Li$_{2}$LaYSe$_{4}$ (P2/m) / MACE-MPA-0 (machine-learned potential) / energy of formation: -1.72 eV/atom
Sc$_{3}$VO$_{4}$Br$_{4}$ (Fmm2) / rVV10 (remark: doubtful) / mean electron mass: 4.10 m_e
BaRh$_{2}$GeAs (I4mm), under biaxial strain of -1.5% in the (001) plane / r2SCAN (remark: without LO-TO splitting) / top optical phonon: 272 cm-1
AcGaF6 (R-3m), at 16 GPa / r2SCAN / lowest optical phonon at the zone centre (negative if imaginary): -127.9 cm⁻¹
YSc$_{5}$WO$_{12}$ (P1), under biaxial strain of -1% in the (001) plane / HSE06 / calculated band gap: 4.73 eV
Ba$_{2}$Zn$_{3}$Ag (R$\bar{3}$m) / N12 / density of states within about 0.2 eV of the Fermi level: 0.884 states/eV per atom
CsNa2BiBr6 (R3), +2.4% biaxial strain in the (0001) plane, other dimensions held / PBEsol (remark: without LO-TO splitting) / top optical phonon: 160 cm-1
CdTiTeO6 (P312) / r²SCAN+rVV10 (remark: doubtful) / hole mass (harmonic mean over directions): 1.831 m_e
BaMgNF (P4/nmm) / PBEsol (remark: doubtful) / hole mass (harmonic mean over directions): 1.745 m_e
RbCdIrH$_{6}$ (F$\bar{4}$3m) / BLYP+D3(BJ)+SOC / volume: 11.6 Å³/atom
SnNi$_{3}$Ge$_{2}$ (P6/mmm) / MS0 / energy of formation: -0.29 eV/atom
Zn$_{2}$Ni$_{3}$In (R$\bar{3}$m) / PET-OMat-S (machine-learned potential) / bulk modulus: 104 GPa
BaLuO$_{6}$Cl (P312) / LDA (remark: doubtful) / mean electronic relative permittivity: 4.000 / long-wavelength refractive index (mean over directions): 2.000
Zr$_{7}$Cr (Cmmm) / PBEsol / bulk modulus: 101 GPa
YRhPt (Imma), keeping the LaRhPt lattice / HSE12s / calculated band gap: 0.00 eV
ZrTiPtS$_{6}$ (P3m1) / HSE06+D3(BJ) / mean electron mass: 0.65 m_e